DFT results

| Compound | Symmetry | System | Method | Remark | Result |
|---|---|---|---|---|---|
| ScInGa2O6 | #8 | - | GAM | - | calculated widest gap in the density of states around E_F 2.339 eV; calculated gap between the highest occupied and lowest unoccupied levels 2.339 eV |
| In6GaAlN8 | #6 | neutral native N interstitial, 32-atom supercell, elemental reference states | PET-OMat-S (machine-learned potential) | - | energy of formation 2.42 eV |
| US2O9 | #2 | neutral O vacancy (site 4 of 9), 24-atom supercell, elemental reference states | r2SCAN | - | energy of formation 2.46 eV |
| fluorite-type CoSi2 | #225 | substitutional Rh on the Si site, substitution level 1/16 | PBEsol | - | density of electronic states g(E) within roughly 0.4 eV on either side of the Fermi level 0.360 states/eV per atom |
| (110)-oriented HfTi2C2N surface | #107 | 6.6 Å thin film | r2SCAN | - | surface energy γ 1.55 J/m^2 |
| (100)-oriented HfWSi surface | #62 | 6.9 Å thin film | PBEsol | - | surface energy γ 3.41 J/m^2 |
| TiV2MoO10 | P4 | neutral V vacancy, 28-atom cell, from the pure elements | TM | doubtful: it includes the strain energy of another functional's geometry | energy of formation 10.25 eV |
| Hf2GaC | #160 | substitutional Ge on the Ga site, substitution level 1/7 | BEEF-vdW | doubtful | ΔE_sub -0.23 eV |
| Ti3Pd5 | #72 | neutral C interstitial, 32-atom host supercell, Pd-rich regime | HSE06 | doubtful: it includes the strain energy of another functional's geometry | energy of formation 0.12 eV |
| RbAlS2 | Ama2 | I substituting for S (5-fold site), 1 in 16 | HSE06 | - | calculated widest gap in the density of states around E_F 1.460 eV; calculated gap between the highest occupied and lowest unoccupied levels 1.460 eV; total spin moment m_s of the cell 1 μ_B; maximum spin magnetic moment on a single atom 0.135 μ_B |
| RhPt3Zn4 | #123 | substitutional Ga on the Zn site, substitution level 1/16 | optB88-vdW | doubtful: it includes the strain energy of another functional's geometry | ΔE_sub -0.40 eV |
| BaGa4Al3 | #123 | - | LDA | - | formation energy per atom -0.27 eV per atom |
| (110)-oriented PuRu surface | #221 | 11.7 Å thin film | WC | doubtful | density of electronic states g(E) within roughly 0.2 eV on either side of the Fermi level 2.693 states/eV per atom; spin polarisation near the Fermi level 74.80 %; maximum spin magnetic moment on a single atom 4.724 μ_B |
| (100)-oriented Al3AsSb2 surface | #119 | 4.3 Å thin film | PBEsol | - | surface energy γ 0.57 J/m^2 |
| Hf5Te4 | #87 | - | MS1 | - | density of electronic states g(E) within roughly 0.4 eV on either side of the Fermi level 0.534 states/eV per atom |
| Cs2PdSb2 | #15 | substitutional Au on the Pd site, substitution level 1/6 | r2SCAN | - | ΔE_sub 0.73 eV |